Calculated properties

- diamond cubic Si (Fd-3m), Ge on Si's site next to Zn on Si's site, charge 0, spin 1, about Cs symmetry, nucleus: Si with 4 Si at 2.36 Å, 3.83 Å from the atom with the most spin, mean of 2 alike: DD-PBE0 on HSE06 geometries (remark: the ground state is unsure; the isotropic part lacks core polarization) isotropic ²⁹Si hyperfine parameter A_iso -5.50 MHz, ²⁹Si anisotropic HFCC A_aniso (A∥ = A_iso + 2A_aniso) -2.29 MHz